Task: estimate the TM result for WMoRh2 (P4/mmm) (remark: doubtful: it includes the strain energy of another functional's geometry).
Answer: formation energy -0.16 eV per atom

Q: What does DFT-r2SCAN give for Pd2AgSn (Fm-3m)?
A: The DOS near E_F (about ±0.4 eV) is 0.371 states/eV per atom.

Task: estimate the DFT-HSE06 result for CaMgPb2P4 (P2221) (2 + 2 superlattice).
Answer: average distance between Ca and its 4 nearest neighbours 2.781 Å

Q: What does SevenNet-l3i5 (machine-learned potential) give for Mn2Rh2Co2AlGa (P-4m2) (2 + 2 superlattice)?
A: The volume is 13.0 Å³/atom.